DFT results

gas-phase ligand-exchange reaction MoO₂Br₂ + AlCl₃ → MoO₂BrCl + AlBrCl₂ by collision-limit rate theory on ωB97M-V//ωB97X-D3(BJ) (remark: not checked against measurements; no saddle was found, and the real rate may be far lower) => log10 of the upper-bound bimolecular rate constant in cm³/(molecule·s) at 100 °C (high-pressure limit) -9.9, log10 of the upper-bound bimolecular rate constant in cm³/(molecule·s) at 200 °C (high-pressure limit) -9.8, log10 of the upper-bound bimolecular rate constant in cm³/(molecule·s) at 300 °C (high-pressure limit) -9.7, log10 of the upper-bound bimolecular rate constant in cm³/(molecule·s) at 400 °C (high-pressure limit) -9.7
the gas-phase abstraction SiH3N(CH3)2 + OH → SiH3N(CH2)(CH3) + H2O by collision theory for hard spheres 5 Å across (remark: not checked against measurements; no saddle was found, and the real rate may be far lower) => log10 of the upper-bound bimolecular rate constant in cm³/(molecule·s) at 100 °C (high-pressure limit) -9.2, log10 of the upper-bound bimolecular rate constant in cm³/(molecule·s) at 200 °C (high-pressure limit) -9.2, log10 of the upper-bound bimolecular rate constant in cm³/(molecule·s) at 300 °C (high-pressure limit) -9.1, log10 of the upper-bound bimolecular rate constant in cm³/(molecule·s) at 400 °C (high-pressure limit) -9.1
reaction of ZrCl₄ with HCOOH to form Zr(HCOO)Cl₃ and HCl in the gas phase by collision-limit rate theory on ωB97M-V//ωB97X-D3(BJ) (remark: this method missed its lab check on rates; no saddle was found, and the real rate may be far lower) => log10 of the upper-bound bimolecular rate constant in cm³/(molecule·s) at 100 °C (high-pressure limit) -9.8, log10 of the upper-bound bimolecular rate constant in cm³/(molecule·s) at 200 °C (high-pressure limit) -9.7, log10 of the upper-bound bimolecular rate constant in cm³/(molecule·s) at 300 °C (high-pressure limit) -9.7, log10 of the upper-bound bimolecular rate constant in cm³/(molecule·s) at 400 °C (high-pressure limit) -9.7
the gas-phase ligand exchange TaI5 + Al(CH3)2Cl → TaClI4 + Al(CH3)2I by collision-limit rate theory on ωB97M-V//ωB97X-D3(BJ) (remark: not checked against measurements; no saddle was found, and the real rate may be far lower) => log10 of the upper-bound bimolecular rate constant in cm³/(molecule·s) at 100 °C (high-pressure limit) -9.6, log10 of the upper-bound bimolecular rate constant in cm³/(molecule·s) at 200 °C (high-pressure limit) -9.6, log10 of the upper-bound bimolecular rate constant in cm³/(molecule·s) at 300 °C (high-pressure limit) -9.6, log10 of the upper-bound bimolecular rate constant in cm³/(molecule·s) at 400 °C (high-pressure limit) -9.5
the gas-phase ligand exchange WO2Cl2 + AlI3 → WO2ClI + AlClI2 by collision theory for hard spheres 5 Å across (remark: not checked against measurements; no saddle was found, and the real rate may be far lower) => log10 of the upper-bound bimolecular rate constant in cm³/(molecule·s) at 100 °C (high-pressure limit) -9.8, log10 of the upper-bound bimolecular rate constant in cm³/(molecule·s) at 200 °C (high-pressure limit) -9.7, log10 of the upper-bound bimolecular rate constant in cm³/(molecule·s) at 300 °C (high-pressure limit) -9.7, log10 of the upper-bound bimolecular rate constant in cm³/(molecule·s) at 400 °C (high-pressure limit) -9.7
the gas-phase insertion AlCl3 + SiF2 → Al(SiClF2)Cl2 by collision theory for hard spheres 5 Å across (remark: not checked against measurements; no saddle was found, and the real rate may be far lower; may be far slower at low pressure) => log10 of the upper-bound bimolecular rate constant in cm³/(molecule·s) at 100 °C (high-pressure limit) -9.5, log10 of the upper-bound bimolecular rate constant in cm³/(molecule·s) at 200 °C (high-pressure limit) -9.4, log10 of the upper-bound bimolecular rate constant in cm³/(molecule·s) at 300 °C (high-pressure limit) -9.4, log10 of the upper-bound bimolecular rate constant in cm³/(molecule·s) at 400 °C (high-pressure limit) -9.4
gas-phase ligand-exchange reaction AlF₃ + AlI₃ → AlF₂I + AlFI₂ by collision-limit rate theory on ωB97M-V//ωB97X-D3(BJ) (remark: not checked against measurements; no saddle was found, and the real rate may be far lower; the pair may be trapped as a complex) => log10 of the upper-bound bimolecular rate constant in cm³/(molecule·s) at 100 °C (high-pressure limit) -9.6, log10 of the upper-bound bimolecular rate constant in cm³/(molecule·s) at 200 °C (high-pressure limit) -9.6, log10 of the upper-bound bimolecular rate constant in cm³/(molecule·s) at 300 °C (high-pressure limit) -9.5, log10 of the upper-bound bimolecular rate constant in cm³/(molecule·s) at 400 °C (high-pressure limit) -9.5
the gas-phase abstraction InF3 + SiCl3 → InF2 + SiCl3F by collision theory for hard spheres 5 Å across (remark: not checked against measurements; no saddle was found, and the real rate may be far lower) => log10 of the upper-bound bimolecular rate constant in cm³/(molecule·s) at 100 °C (high-pressure limit) -9.6, log10 of the upper-bound bimolecular rate constant in cm³/(molecule·s) at 200 °C (high-pressure limit) -9.5, log10 of the upper-bound bimolecular rate constant in cm³/(molecule·s) at 300 °C (high-pressure limit) -9.5, log10 of the upper-bound bimolecular rate constant in cm³/(molecule·s) at 400 °C (high-pressure limit) -9.5
protonolysis reaction Al(CH₃)₂Cl + (CH₃)₂NNH₂ → Al(CH₃N(CH₃)NH)(CH₃)₂ + HCl in the gas phase by collision-limit rate theory on CCSD(T)//ωB97X-D3(BJ) (remark: the same calculation in ωB97M-V missed its lab check on rates; no saddle was found, and the real rate may be far lower; the pair may be trapped as a complex) => log10 of the upper-bound bimolecular rate constant in cm³/(molecule·s) at 100 °C (high-pressure limit) -19.5, log10 of the upper-bound bimolecular rate constant in cm³/(molecule·s) at 200 °C (high-pressure limit) -17.7, log10 of the upper-bound bimolecular rate constant in cm³/(molecule·s) at 300 °C (high-pressure limit) -16.4, log10 of the upper-bound bimolecular rate constant in cm³/(molecule·s) at 400 °C (high-pressure limit) -15.6
gas-phase reaction Si(OCH3)3(CH2CH2CH3) + Si(O)(OSiH3)3 → Si(OCH3)3(CH2CHCH3) + Si(OH)(OSiH3)3, second reactant: a molecular model of a non-bridging oxygen, which is an Si-O radical; surface modeled: silica by collision theory for hard spheres 5 Å across (remark: not checked against measurements; no saddle was found, and the real rate may be far lower; a second search found a slower path, over a saddle) => log10 of the upper-bound bimolecular rate constant in cm³/(molecule·s) at 100 °C (high-pressure limit) -9.6, log10 of the upper-bound bimolecular rate constant in cm³/(molecule·s) at 200 °C (high-pressure limit) -9.6, log10 of the upper-bound bimolecular rate constant in cm³/(molecule·s) at 300 °C (high-pressure limit) -9.5, log10 of the upper-bound bimolecular rate constant in cm³/(molecule·s) at 400 °C (high-pressure limit) -9.5
gas-phase insertion reaction of SiF₂ with TaBr₅ giving Ta(SiBrF₂)Br₄ by collision theory for hard spheres 5 Å across (remark: not checked against measurements; no saddle was found, and the real rate may be far lower; may be far slower at low pressure) => log10 of the upper-bound bimolecular rate constant in cm³/(molecule·s) at 100 °C (high-pressure limit) -9.5, log10 of the upper-bound bimolecular rate constant in cm³/(molecule·s) at 200 °C (high-pressure limit) -9.5, log10 of the upper-bound bimolecular rate constant in cm³/(molecule·s) at 300 °C (high-pressure limit) -9.4, log10 of the upper-bound bimolecular rate constant in cm³/(molecule·s) at 400 °C (high-pressure limit) -9.4
homogeneous gas-phase silylation step ScBr₃ + SiH₄ → Sc(SiH₃)Br₂ + HBr by collision-limit rate theory on PBE0-D3(BJ)//ωB97X-D3(BJ) (remark: not checked against measurements; no saddle was found, and the real rate may be far lower) => log10 of the upper-bound bimolecular rate constant in cm³/(molecule·s) at 100 °C (high-pressure limit) -38.1, log10 of the upper-bound bimolecular rate constant in cm³/(molecule·s) at 200 °C (high-pressure limit) -31.7, log10 of the upper-bound bimolecular rate constant in cm³/(molecule·s) at 300 °C (high-pressure limit) -27.5, log10 of the upper-bound bimolecular rate constant in cm³/(molecule·s) at 400 °C (high-pressure limit) -24.6
gas-phase protolysis Al(N(CH3)2)3 + HI → Al(N(CH3)2)2I + HN(CH3)2 by collision theory for hard spheres 5 Å across (remark: not checked against measurements; no saddle was found, and the real rate may be far lower; the pair may be trapped as a complex) => log10 of the upper-bound bimolecular rate constant in cm³/(molecule·s) at 100 °C (high-pressure limit) -9.6, log10 of the upper-bound bimolecular rate constant in cm³/(molecule·s) at 200 °C (high-pressure limit) -9.5, log10 of the upper-bound bimolecular rate constant in cm³/(molecule·s) at 300 °C (high-pressure limit) -9.5, log10 of the upper-bound bimolecular rate constant in cm³/(molecule·s) at 400 °C (high-pressure limit) -9.5
reaction of CoCl₂ with HI to form CoClI and HCl in the gas phase by collision-limit rate theory on CCSD(T)//ωB97X-D3(BJ) (remark: the same calculation in ωB97M-V missed its lab check on rates; no saddle was found, and the real rate may be far lower) => log10 of the upper-bound bimolecular rate constant in cm³/(molecule·s) at 100 °C (high-pressure limit) -9.6, log10 of the upper-bound bimolecular rate constant in cm³/(molecule·s) at 200 °C (high-pressure limit) -9.5, log10 of the upper-bound bimolecular rate constant in cm³/(molecule·s) at 300 °C (high-pressure limit) -9.5, log10 of the upper-bound bimolecular rate constant in cm³/(molecule·s) at 400 °C (high-pressure limit) -9.4
gas-phase metathesis [NiCl₂(tmeda)] + AlH₃ → [NiHCl(tmeda)] + AlH₂Cl, tmeda: tetramethylethylenediamine by collision-limit rate theory on PW6B95-D3(BJ)//ωB97X-D3(BJ) (remark: not checked against measurements; no saddle was found, and the real rate may be far lower; a ground state's spin is unsure; the pair may be trapped as a complex) => log10 of the upper-bound bimolecular rate constant in cm³/(molecule·s) at 100 °C (high-pressure limit) -9.7, log10 of the upper-bound bimolecular rate constant in cm³/(molecule·s) at 200 °C (high-pressure limit) -9.5, log10 of the upper-bound bimolecular rate constant in cm³/(molecule·s) at 300 °C (high-pressure limit) -9.4, log10 of the upper-bound bimolecular rate constant in cm³/(molecule·s) at 400 °C (high-pressure limit) -9.4
gas-phase reaction MoCl5 + Si(NH2)3 → MoCl4 + SiCl(NH2)3, second reactant: a molecular model of a K centre, which is a threefold Si with an unpaired electron; surface modeled: silicon nitride by collision theory for hard spheres 5 Å across (remark: not checked against measurements; no saddle was found, and the real rate may be far lower; the pair has a much lower bound form, so the molecule may stay on the site instead) => log10 of the upper-bound bimolecular rate constant in cm³/(molecule·s) at 100 °C (high-pressure limit) -9.5, log10 of the upper-bound bimolecular rate constant in cm³/(molecule·s) at 200 °C (high-pressure limit) -9.5, log10 of the upper-bound bimolecular rate constant in cm³/(molecule·s) at 300 °C (high-pressure limit) -9.5, log10 of the upper-bound bimolecular rate constant in cm³/(molecule·s) at 400 °C (high-pressure limit) -9.4